DFT results

We ran DFT-LDA on trigonal MoNbTa2P4 (P3m1, #156) (remark: doubtful: it includes the strain energy of another functional's geometry) and found that its formation energy is -1.0 eV/atom. When trigonal BiCs3SbBr9 (P3m1, #156) (+2.25% shear, axes [11-20] and [1-100]) is calculated with AM05, the hole mass (harmonic mean over directions) is 0.985 m_e.